Computed values

interstitial-type Zn defect near the boundary of non-crystalline HfO₂ on non-crystalline In₃GaZn₂O₈ (7.0 Å into the amorphous In3GaZn2O8 from interface 2, bonded to 4 O at charge +2) was studied in TASK (remark: one site in one model; shallow levels aren't counted), where its thermodynamically stable charge state for all Fermi levels in the gap of amorphous In₃GaZn₂O₈ equals 2 e.